DFT results

- Ta at the Σ5 (001) twist grain boundary in fcc Ir, substituting for Ir, 1.35 solute atoms per nm²: PBEsol with spin–orbit coupling + Landauer transport (remark: the same calculation in r2SCAN missed its lab check on pure metals' clean boundaries; may not be converged) specific resistance added to the clean boundary's 0.068 fΩ m², specific resistance 0.680 fΩ m², mean electron reflection probability 56.7 %, Landauer conductance per area 0.8333 ×10¹⁵ S/m²